Computed values

Task: estimate the r2SCAN on r2SCAN+rVV10 geometries result for one N2 molecule in glassy GeS2 (at the bottleneck of one simulation cell, centered 2.5 Å from the nearest atom of the unperturbed glass, shortest guest–host contact N···S 2.93 Å) (remark: not checked against measurements; a learned potential made the glass).
Answer: ETS − E_gas for permeation (TS: highest point of the easiest path through the glass, gas: free-gas reference state) 0.72 eV and Ea for diffusion (highest transition state on the easiest route through the glass vs. the most stable site) 0.82 eV

Task: estimate the rev-vdW-DF2 on r2SCAN+rVV10 geometries result for one NH3 molecule in glassy As2Se3 (at the bottleneck of one simulation cell, centered 2.27 Å from the nearest atom of the unperturbed glass, shortest guest–host contact H···Se 2.64 Å) (remark: not checked against measurements; a learned potential made the glass; a lower path may be missing).
Answer: ETS − E_gas for permeation (TS: highest point of the easiest path through the glass, gas: free-gas reference state) 0.21 eV and Ea for diffusion (highest transition state on the easiest route through the glass vs. the most stable site) 0.97 eV

Task: estimate the PBE0-D3(BJ) on r2SCAN+rVV10 geometries result for one N2 molecule in amorphous SiO_x network with stoichiometry x = 1.75 (represented by Si40O70) (at one cell's bottleneck, in a ring of 7 Si and 7 O atoms, centred 1.96 Å from the nearest atom of the undisturbed glass, closest contact N to O 2.54 Å) (remark: not checked against measurements; the glass is a bond-switching model).
Answer: ETS − E_gas for permeation (TS: highest point of the easiest path through the glass, gas: free-gas reference state) 1.08 eV and Ea for diffusion (highest transition state on the easiest route through the glass vs. the most stable site) 1.40 eV

Q: What does r2SCAN+rVV10 give for one N2 molecule in glassy La2Si2O7 (at the bottleneck of one simulation cell, centered 1.74 Å from the nearest atom of the unperturbed glass, shortest guest–host contact N···O 2.43 Å) (remark: not checked against measurements; a learned potential made the glass; bonds of the glass change; what the saddle joins is unconfirmed; a lower path may be missing; the top is approximate, as no saddle converged)?
A: The ETS − E_gas for permeation (TS: highest point of the easiest path through the glass, gas: free-gas reference state) is 2.43 eV, the Ea for diffusion (highest transition state on the easiest route through the glass vs. the most stable site) is 2.67 eV and the zero-point energy correction to the permeation barrier is 0.07 eV.

Task: estimate the r2SCAN on r2SCAN+rVV10 geometries result for one Ar atom in amorphous TiSi2O6 (at one cell's bottleneck, in a ring of 2 Ti, 4 Si and 6 O atoms, centred 2.19 Å from the nearest atom of the undisturbed glass, closest contact Ar to O 2.67 Å) (remark: not checked against measurements; a learned potential made the glass; bonds of the glass change).
Answer: ETS − E_gas for permeation (TS: highest point of the easiest path through the glass, gas: free-gas reference state) 1.40 eV and Ea for diffusion (highest transition state on the easiest route through the glass vs. the most stable site) 1.46 eV

Q: What does r2SCAN on r2SCAN+rVV10 geometries give for one Ne atom in glassy Al2SiO5 (at one cell's bottleneck, in a ring of 4 Al, 2 Si and 6 O atoms, centred 1.86 Å from the nearest atom of the undisturbed glass, closest contact Ne to O 2.25 Å) (remark: not checked against measurements; a learned potential made the glass)?
A: The ETS − E_gas for permeation (TS: highest point of the easiest path through the glass, gas: free-gas reference state) is 1.74 eV and the Ea for diffusion (highest transition state on the easiest route through the glass vs. the most stable site) is 1.73 eV.

Q: What does r2SCAN on r2SCAN+rVV10 geometries give for one N2 molecule in glassy CaMgSi2O6 (at one cell's bottleneck, in a ring of 2 Ca, 1 Mg, 4 Si and 7 O atoms, centred 2.17 Å from the nearest atom of the undisturbed glass, closest contact N to O 2.43 Å) (remark: not checked against measurements; a learned potential made the glass; bonds of the glass change)?
A: The ETS − E_gas for permeation (TS: highest point of the easiest path through the glass, gas: free-gas reference state) is 1.94 eV and the Ea for diffusion (highest transition state on the easiest route through the glass vs. the most stable site) is 2.05 eV.

Task: estimate the r2SCAN on r2SCAN+rVV10 geometries result for one H2 molecule in glassy Na2Si2O5 (at one cell's bottleneck, in a ring of 3 Na, 3 Si and 6 O atoms, centred 0.63 Å from the nearest atom of the undisturbed glass, closest contact H to O 1.94 Å) (remark: not checked against measurements; a learned potential made the glass; bonds of the glass change; the top is approximate, as no saddle converged).
Answer: ETS − E_gas for permeation (TS: highest point of the easiest path through the glass, gas: free-gas reference state) 0.89 eV and Ea for diffusion (highest transition state on the easiest route through the glass vs. the most stable site) 0.96 eV